Simulation summary

## Al3Ir in P63/mmc, Ir(i) center
PBEsol + transition-state theory with r2SCAN vibrations results
remark: the same calculation in r2SCAN missed its lab check on diffusion in compounds; a lower path may exist; may depend on the cell's size; may not be converged with the cell's size; the crystal distorts easily, so it may depend on the cell; an unusually large prefactor, for which the harmonic approximation is untested
log10(D_defect,c / cm² s⁻¹) at 300 °C: -18.0

## amorphous HfO2 with 6.7 OH per 100 Å² of surface, reaction pyrrole → NC4H4* + H* (by N-H scission), 1.19 nm² periodic slab, gas held at 10 Pa
transition-state theory on optB88-vdW//r2SCAN+rVV10 results
remark: r2SCAN+rVV10 missed its lab check on sticking probabilities; a higher saddle may lie on the way; an approximate top, which may be no true saddle; one patch of a glass that a learned potential made; with estimated vibrations
log10 of the first-order rate constant for reaction of the adsorbed species, in s⁻¹, at 250 °C: 6.4

## amorphous SiO2 with 4.1 F per nm², ligand transfer F* + SiCl2(CH3)2 → Cl* + SiFCl(CH3)2, which hands Cl to a top Si atom (originally bonded to 3 O and 1 F), 1.45 nm² cell
rev-vdW-DF2//r2SCAN+rVV10 results
remark: r2SCAN+rVV10 missed its lab check on barriers; one patch of a glass that a learned potential made
energy barrier from the adsorbed state: 1.80 eV
transition-state energy relative to the separated reactants: 1.33 eV
barrier for the reverse step, starting from the adsorbed products: 1.40 eV
overall barrier including desorption (largest rise from any state to a later one): 1.80 eV

## zinc-blende gallium arsenide in F-43m, Ti(Ga) center, most favourable atomic arrangement for each defect charge
DD-r2SCAN results
triply degenerate eigenvalue of the elastic dipole tensor (q = +1, EF = Ev, > 0 for dilatation of the crystal): 2.7 eV

## ZrF3 + F channel of gas-phase ZrF4 dissociation
CCSD(T)//ωB97X-D3(BJ) results
remark: not checked against measurements
BDE at 0 K: 6.75 eV

## amorphous In-Ga-Zn oxide (In:Ga:Zn = 3:1:1), Ga atom (bonded to 4 O and 1 H; to 4 O without the defect; 1.83 Å from the defect) at an O vacancy holding two H (charge 0; as two H on metals; the missing O was bonded to 1 In and 3 Zn; nearest metals Zn at 1.9 Å, Zn at 2.1 Å, In at 2.1 Å, Zn at 2.8 Å and Zn at 3.3 Å)
HSE06 on r2SCAN geometries results
remark: such values missed their lab check; a learned potential made the glass
C_Q (e²qQ/h) of ⁷¹Ga: -23.8 MHz

## gas-phase ion-pair formation e⁻ + InMePh → InMe⁺ + Ph⁻ + e⁻
CCSD(T)//ωB97X-D3(BJ) results
remark: not checked against measurements
0 K thermochemical limit for the reaction: 7.84 eV

## pristine Ir(111), N atom (bonded to 3 H, and to Ir of the surface) of intact adsorbed NH3, θ = 0.98 nm⁻²
PBEsol ΔSCF on r2SCAN+rVV10 geometries results
N 1s core-level binding energy relative to EF (calibrated against one experimental peak): 400.06 eV

## hydrogenated a-C containing 36 atom % H (C96H54 supercell), one CH4 molecule, in the limiting constriction of one cell, whose centre lies 1.8 Å from the nearest atom of the undistorted network, shortest contact 1.66 Å for H···H
rev-vdW-DF2 on r2SCAN+rVV10 geometries results
remark: not checked against measurements; the glass is a bond-switching model; a lower path may be missing
permeation activation energy EP (maximum along the most favorable pathway through the glass, measured from the free gas): 2.00 eV
ETS − E_min for diffusion (TS: highest point of the easiest path through the glass, min: lowest-energy site): 2.27 eV

## reaction MoCp(CO)2(NO)(g) + 5 H2O2(g) → Mo(s) + 6 CO2(g) + CO(g) + 15/2 H2(g) + 1/2 N2(g)
rev-vdW-DF2 results
remark: this method missed its lab check, putting depositions too far uphill
reaction energy without zero-point or thermal corrections: -13.48 eV
free energy change of the reaction at 200 °C, 1 bar of each gas: -20.08 eV
free energy change of the reaction at 300 °C, 1 bar of each gas: -21.14 eV
free energy change of the reaction at 400 °C, 1 bar of each gas: -22.21 eV

## amorphous InZnO_x (In/Zn = 1/3), Zn atom (bonded to 4 O; to 5 O without the defect; 3.48 Å from the defect) at an O vacancy (charge +2; the missing O was bonded to 2 In and 2 Zn; nearest metals In at 1.6 Å, Zn at 2.8 Å, In at 2.8 Å, Zn at 3.2 Å and Zn at 3.2 Å)
HSE06 on r2SCAN geometries results
remark: such values missed their lab check; a learned potential made the glass; includes a lasting rearrangement of the glass
⁶⁷Zn quadrupole coupling constant (C_Q): -15.4 MHz

## gas-phase reaction Ru(C2H5)Cp(CO) + C6H5OH → RuH(OC6H5)(C2H5)Cp(CO), second reactant: a molecular model of a phenolic hydroxyl; surface modeled: an oxidised carbon mask, or a resist
ωB97X-D3(BJ) results
remark: a species has a lower, rearranged form
distance in the product between the formerly bonded H and O atoms: 2.28 Å
Mayer's bond order for the ruptured hydrogen-oxygen bond in the reaction product: 0.02
r_Ru–H (new bond, product geometry): 1.58 Å
Mayer bond order of the new Ru-H bond in the product: 0.78
r_Ru–O (new bond, product geometry): 2.03 Å
Mayer bond order of the new Ru-O bond in the product: 0.58